D022 Al$_{3}$Ti, substitutional Mn impurity at the Ti site, 1-in-9 replacement by HISS -> DOS within ~0.4 eV of E$_{F}$ 0.311 states/eV per atom, spin polarization around the Fermi energy -9.56 %, maximum local spin moment 3.782 μ_B